Simulation summary

Al5As4Sb (space group I-4, #82) (uniaxial strain ε = +1.5% along [001]) was studied in DFT (PBEsol), where its volume equals 24 Å³ per atom.
ScNaSnS4 (space group Imma, #74) was studied in PET-OMat-S (machine-learned potential), where its volume equals 24 Å³ per atom.
Pb2ZrO4 (space group I4/mmm, #139) was studied in HSE06 hybrid DFT, where its volume equals 16 Å³ per atom.
Within PET-OMAD-S (machine-learned potential), Sc5HfN6 (space group C2/m, #12) (uniaxial strain ε = -1.5% along [100]) is found to have a volume of 11 Å³ per atom.
Within SevenNet-l3i5 (machine-learned potential), Rh3Pt4 (space group Immm, #71) (pressurized to 4 GPa) is found to have a volume of 15 Å³ per atom.
Within BEEF-vdW, LaMnGe (space group P4/nmm, #129) (uniaxial strain ε = -2% along [001]) is found to have a volume of 21 Å³ per atom.
Within r2SCAN meta-GGA, Ba2LuWO6 (space group P4/mmm) is found to have a volume of 15 Å³ per atom.
ditantalum silicide (Ta2Si) (space group I4/mcm, #140) (uniaxial strain ε = +0.8% along [110]) was studied in MACE-MPA-0 (machine-learned potential), where its volume equals 16 Å³ per atom.
C2H8MnN2O4Te2 (space group P21/c, #14) (pressurized to 8 GPa) was studied in r²SCAN+rVV10, where its volume equals 11 Å³ per atom.
In5AlP6 (space group Pm) (+2.25% biaxial strain in the (010) plane) was studied in r2SCAN meta-GGA, where its volume equals 26 Å³ per atom.
Within HSE06+D3, C2ZnN2 (space group I-42d, #122) is found to have a volume of 21 Å³ per atom.
Cd3S2Se (space group P-4m2) was studied in DFT (PBEsol), where its volume equals 26 Å³ per atom.